Simulation summary

| Crystal | System | Theory | Remark | Result |
|---|---|---|---|---|
| interstitial C near the interface of amorphous HfO2 on amorphous InGaZn4O7 | 1.1 Å into the amorphous InGaZn4O7 from interface 2, bonded to 3 O at charge +4, bonded to 1 In + 2 O at charge 0 | HSE06 hybrid DFT | one site in one model; one charge is only metastable; not converged with the cell's size; an unsure charge correction; its depth differs with its charge; this method missed its lab check | transition level above valence band of amorphous InGaZn4O7 (+4/+3) 4.41 eV; transition level below conduction band of amorphous InGaZn4O7 (+4/+3) -1.94 eV; transition level above valence band of amorphous HfO2 (+4/+3) 4.43 eV; transition level below conduction band of amorphous HfO2 (+4/+3) 1.12 eV |
| Ga on Al's site near the interface of amorphous Al2O3 on amorphous InGaZn4O7 | 1.8 Å into the amorphous Al2O3 from interface 2, at a site bonded to 5 O | TASK | one site in one model; one charge is only metastable; the glass itself may hold the carrier; involves a charge at which the stack's own anions bond to each other; not converged with the cell's size; the same calculation in HSE06 missed its lab check | transition level above valence band of amorphous InGaZn4O7 (+2/0) -0.48 eV |